Simulation summary

A surface Hf atom (bonded to 6 O, and to Cl of the adsorbate; 1.5 Å below the adsorbate-free surface's top heavy atom) beside reacted HCl (split into Cl (on Hf) and H (on O)) on hydroxylated monoclinic HfO2(-111), with 2.3 terminal OH and 2.3 bridging OH per nm² (coverage 0.76 per nm²) was studied in r2SCAN ΔSCF on r2SCAN+rVV10 geometries (remark: its lab check passed, but had no case like this; other products may be lower; less sure for a transition metal in a compound), where its Hf 4f7/2 chemical shift referenced to the substrate's own Hf 4f7/2 line equals 0.08 eV, its initial-state contribution to the substrate-referenced hafnium 4f7/2 binding-energy shift equals 0.01 eV and its final-state component of the Hf 4f7/2 CLS (referenced to the substrate line) equals 0.07 eV.